{"formula": "gas-phase dissociative electron attachment e⁻ + CMe → C + CH3⁻", "xc": "CCSD(T)//ωB97X-D3(BJ)", "remark": "not checked against measurements", "thermodynamic threshold energy at 0 K [eV]": 3.56}
{"formula": "Cl⁻ formation from gaseous RuClBr3 by electron-induced ion-pair dissociation, leaving RuBr3⁺", "xc": "PBE0-D3(BJ)//ωB97X-D3(BJ)", "remark": "not checked against measurements; a ground state's spin is unsure", "thermodynamic threshold energy at 0 K [eV]": 8.07}
{"formula": "the gas-phase dissociative electron attachment e⁻ + AlH3(OMe2) → AlH2(OMe2)⁻ (as loosely held pieces) + H", "xc": "CCSD(T)//ωB97X-D3(BJ)", "remark": "not checked against measurements", "thermodynamic threshold energy at 0 K [eV]": 3.28}
{"formula": "gas-phase DEA reaction YI3 + e⁻ → YI2 + I⁻", "xc": "CCSD(T)//ωB97X-D3(BJ)", "remark": "not checked against measurements", "thermodynamic threshold energy at 0 K [eV]": 0.92}
{"formula": "gas-phase ion-pair formation e⁻ + triaz → (CH3)2CHNNN⁻ + iPr⁺ + e⁻", "case": "parent molecule: the neutral radical of the 1,3-diisopropyltriazenido ligand", "xc": "ωB97M-V//ωB97X-D3(BJ)", "remark": "not checked against measurements", "thermodynamic threshold energy at 0 K [eV]": 7.85}
{"formula": "gas-phase dissociative electron attachment e⁻ + SiMe3(O2CH) → SiMe2(O2CH) + CH3⁻", "xc": "PBE0-D3(BJ)//ωB97X-D3(BJ)", "remark": "not checked against measurements", "thermodynamic threshold energy at 0 K [eV]": 3.90}
{"formula": "gas-phase dissociative ionization e⁻ + Ru(allyl)Br(CO) → RuBr(CO) + allyl⁺ + 2 e⁻", "xc": "B2GP-PLYP-D3(BJ)//ωB97X-D3(BJ)", "remark": "not checked against measurements; a ground state's spin is unsure", "thermodynamic threshold energy at 0 K [eV]": 11.67}
{"formula": "gas-phase dissociative attachment (e + SnCl4(NH3) → Cl + SnCl3(NH3)⁻, anion made up of weakly associated fragments)", "xc": "PBE0-D3(BJ)//ωB97X-D3(BJ)", "remark": "not checked against measurements", "thermodynamic threshold energy at 0 K [eV]": -0.17}